Calculated properties

CaNi<sub>2</sub>Zn<sub>3</sub> intermetallic [P6/mmm] by r2SCAN meta-GGA => plasma frequency ω<sub>p</sub> 4.6 eV, rms Fermi velocity 0.47 ×10⁶ m/s, electron–phonon coupling-weighted log-average phonon energy ħω_log 16 meV, ħω̄_2 18 meV, Eliashberg function moment 2∫ω α²F(ω) dω 100 meV², median phonon energy weighted by α²F(ω)/ω 17 meV
Sc5ZrZn4 [P4/mmm] by r2SCAN meta-GGA => plasma frequency ω<sub>p</sub> 3.4 eV, rms Fermi velocity 0.33 ×10⁶ m/s, electronic density of states N(E<sub>F</sub>) for both spin directions 0.81 per eV per atom, electron–phonon coupling constant λ 0.51, transport EPC parameter 0.61, phonon energy at which the cumulative transport electron-phonon coupling reaches half its total 13 meV
Mo<sub>5</sub>B<sub>2</sub>P [I4/mcm] by r2SCAN meta-GGA => plasma frequency ω<sub>p</sub> 5.0 eV, rms Fermi velocity 0.45 ×10⁶ m/s, electronic density of states N(E<sub>F</sub>) for both spin directions 0.60 per eV per atom, electron–phonon coupling constant λ 1.06, transport EPC parameter 1.09, phonon energy at which the cumulative transport electron-phonon coupling reaches half its total 19 meV
ScAl3 [R-3m] by r2SCAN meta-GGA => plasma frequency ω<sub>p</sub> 4.2 eV, rms Fermi velocity 0.64 ×10⁶ m/s, electronic density of states N(E<sub>F</sub>) for both spin directions 0.27 per eV per atom, electron–phonon coupling constant λ 0.22, transport EPC parameter 0.22, phonon energy at which the cumulative transport electron-phonon coupling reaches half its total 29 meV
barium iridium phosphide BaIr<sub>2</sub>P<sub>2</sub> [I4/mmm] by PBEsol+SOC => plasma frequency ω<sub>p</sub> 4.1 eV, rms Fermi velocity 0.48 ×10⁶ m/s, electron–phonon coupling-weighted log-average phonon energy ħω_log 15 meV, ħω̄_2 23 meV, Eliashberg function moment 2∫ω α²F(ω) dω 300 meV², median phonon energy weighted by α²F(ω)/ω 13 meV
PtAg<sub>7</sub> intermetallic [Fm-3m] by PBEsol+SOC => plasma frequency ω<sub>p</sub> 6.0 eV, rms Fermi velocity 1.00 ×10⁶ m/s, electronic density of states N(E<sub>F</sub>) for both spin directions 0.22 per eV per atom, electron–phonon coupling constant λ 0.09, transport EPC parameter 0.09, phonon energy at which the cumulative transport electron-phonon coupling reaches half its total 13 meV
Sc<sub>2</sub>Pt intermetallic [Pnma] by r2SCAN meta-GGA => ħω_p,a 1.7 eV, plasma frequency along the b axis 2.5 eV, Drude plasma energy ħω_p in the c direction 2.2 eV
β-MoNi<sub>4</sub> by r2SCAN meta-GGA => plasma frequency ω<sub>p</sub> 3.3 eV, rms Fermi velocity 0.20 ×10⁶ m/s, electron–phonon coupling-weighted log-average phonon energy ħω_log 22 meV, ħω̄_2 24 meV, Eliashberg function moment 2∫ω α²F(ω) dω 180 meV², median phonon energy weighted by α²F(ω)/ω 23 meV